Within RPBE, scheelite-type BaMoO4 (space group I41/a, #88) (remark: the highest of several in any direction) is found to have a LO(Γ) frequency of 867 cm-1.